First-principles data

[r²SCAN+rVV10] polar orthorhombic ZrO2 (space group 29) with cation-site Sc at 12.5% and compensating O vacancies on 3.12% of the O sublattice, film orientation (111), biaxial strain 0%, one Zr28Sc4O62 SQS, switching path: uniform, via Pbcm, oxygen through the cation planes (remark: this method missed its lab check; the polar phase is strongly distorted; real films switch at far lower fields): intrinsic coercive field from the path's steepest slope (forward) = 18.4 MV/cm, intrinsic coercive field from the path's steepest slope (backward) = 16.9 MV/cm